r²SCAN+rVV10 predicts that an inhibitor layer of butylamine (bound by BuNH2 → C4H10N* + ½ H2) on clean Cu(111) (1.48 nm² periodic slab, molecular surface concentration 0.7 nm⁻²) has an average nitrogen–copper distance for the bonds that attach the adsorbate to the surface of 1.98 Å, an average Bader partial charge of the largest surface-bound fragment of a molecule of -0.43 e and a change in the surface-normal dipole moment per cell compared with the uninhibited surface, positive if its positive end is on the vacuum side of 0.42 e Å.
r²SCAN+rVV10 predicts that an inhibitor layer of aniline (bound by aniline + OH* → C6H6N* + H2O) on Cu2O(100) with 5.6 bridging OH per nm² (a model of copper's native oxide) (1.43 nm² cell, 0.7 molecules per nm²) has an average nitrogen–copper distance for the bonds that attach the adsorbate to the surface of 1.89 Å, an average Bader partial charge of the largest surface-bound fragment of a molecule of -0.51 e and a change in the surface-normal dipole moment per cell compared with the uninhibited surface, positive if its positive end is on the vacuum side of 0.05 e Å.